DFT results

Calculations on K2LiTe3 (space group Cmcm) with PW91 yield a calculated E_gap of 0.00 eV.

Calculations on VFePd3Ni3 (space group No. 115) with SevenNet-l3i5 (machine-learned potential) yield a formation enthalpy of -0.10 eV/atom.